Simulation summary

F on Se's site in CdBe2Se3 in Fdd2 (site 16b at 0.03 0.42 0.62) was studied in r2SCAN with HSE06 band edges (remark: further charges may be stable), where its emission FWHM at 300 K for hole capture in charge state -1 equals 0.40 eV.
Substitutional fluorine on the oxygen site (FO) in Ca2BaSi3O9 in P-1, triclinic (Wyckoff site 2i, x = 0.4, y = 0.11, z = 0.23) was studied in r2SCAN with HSE06 band edges, where its emission FWHM at 300 K for hole capture in charge state -1 equals 0.83 eV.
An oxygen vacancy defect (VO) in GaIn3O6 in Ia-3, cubic was studied in r2SCAN with HSE06 band edges (remark: further charges may be stable), where its emission FWHM at 300 K for hole capture in charge state +1 equals 0.51 eV.
Substitutional nitrogen on the oxygen site (NO) in CaGaO4B in Ccc2, orthorhombic (on the 8d position, fractional coordinates 0.2, 0.36, 0.32) was studied in r2SCAN with HSE06 band edges, where its spectral width of the emission at T = 300 K (e⁻ capture, initial q = 0) equals 0.82 eV.